Calculated properties

compound & functional & result & measured \\
\hline
HfO₂(110) (Fm3̄m) covered by MgF₂(110) (P4₂/mnm), lattice match 3 & r²SCAN+rVV10 & W_sep 1.17 J m-2; smallest cross-interface atomic separation 2.01 Å; interface dipole 2.79 eV & - \\
GaAs/ZnSe on Ge(110) & HSE06 + spin-orbit coupling & Ev(GaAs) - Ev(ZnSe) 0.956 eV; calculated energy gap of GaAs 1.31 eV; calculated energy gap of ZnSe 2.32 eV & the interface of GaAs with ZnSe: valence band offset = 1 eV (GaAs's edge is the higher, approximate) \\
Er₃Si₅/CdSe(0001̄) interface & r2SCAN & interface energy -1.14 J m-2 & - \\
InBi(001) (P4/nmm) covered by TaS₂(0001) (P6₃/mmc) & r²SCAN+rVV10 & W_sep 0.423 J m-2; smallest cross-interface atomic separation 2.99 Å; contact potential difference Φ(TaS₂) − Φ(InBi) 1.69 eV & - \\